Computed values

SbSc₂Te [R-3m] by r2SCAN, from the Fermi surface → average unscreened plasma frequency 3.94 eV
BiGe₂O₆ [P-31m] by r2SCAN+rVV10, from the Fermi surface → average unscreened plasma frequency 2.94 eV
As₂Lu₃Se [Immm] by r2SCAN+rVV10, from the Fermi surface → average unscreened plasma frequency 4.51 eV
HgCdZn [Ama2] by r2SCAN+rVV10, from the Fermi surface → average unscreened plasma frequency 7.22 eV
Zr5Cu4 [I4/mmm] by r2SCAN, from the Fermi surface → average unscreened plasma frequency 3.15 eV
Rb6Ba2Pd [P-3m1] by r2SCAN+rVV10, from the Fermi surface → average unscreened plasma frequency 3.20 eV
In₃SbTe₂ [Immm] by r2SCAN, from the Fermi surface → average unscreened plasma frequency 5.66 eV
NSb₂Ti₆ [P-3m1] by r2SCAN, from the Fermi surface → average unscreened plasma frequency 2.45 eV
Be₂GaN [P6₃/mmc] by r2SCAN, from the Fermi surface → average unscreened plasma frequency 6.32 eV
O₂Rh [I4/m] by r2SCAN+rVV10, from the Fermi surface → average unscreened plasma frequency 1.06 eV
HfN₂Zr [R-3m] by r2SCAN, from the Fermi surface → average unscreened plasma frequency 7.80 eV
C₂NbTi [R-3m] by r2SCAN, from the Fermi surface → average unscreened plasma frequency 5.88 eV